First-principles data

| crystal | symmetry | theory | energy width ΔE of the hyperbolic window [eV] | mean interband ε″ (800–2500 nm) |
|---|---|---|---|---|
| Al1 Mg2 Sc3 | P4/mmm | DFT-r2SCAN | 0.00 | 32 |
| PtAgAu2 | P4/mmm | DFT-r2SCAN | 0.00 | 18 |
| Au1 Ru2 Zn9 | P4/mmm | DFT-r2SCAN | 0.00 | 38 |
| Cu1 Ga3 La2 Rh4 | P-4m2 | DFT-r2SCAN | 0.00 | 38 |
| Au1 In2 Ni1 | Imm2 | DFT-r2SCAN | 0.00 | 25 |
| Au3 Ti4 V1 | P4/mmm | DFT-r2SCAN | 0.00 | 41 |
| Ca2 Ir1 Pd3 Si4 | P-4m2 | DFT-r2SCAN | 0.00 | 36 |
| In4GaSn4 | P2/m | DFT-r2SCAN | 0.00 | 67 |
| Co2 Fe5 | I4/mmm | DFT-r2SCAN | 0.00 | 24 |
| Au1 Ba1 Ga2 | Cmcm | DFT-r2SCAN | 0.00 | 26 |
| La3Zr7Ir4 | C2/m | DFT-r2SCAN | 0.00 | 46 |
| Cu13Zn3 | P-6m2 | DFT-r2SCAN | 0.00 | 21 |
| Al1 B8 Nb3 | P6/mmm | DFT-r2SCAN | 0.00 | 40 |
| Al1 Cu1 Nb1 | Amm2 | DFT-r2SCAN | 0.00 | 52 |
| La2Pd3Ag6 | P-62m | DFT-r2SCAN | 0.00 | 39 |
| As1 Mg1 Pd3 | C2/m | DFT-r2SCAN | 0.00 | 41 |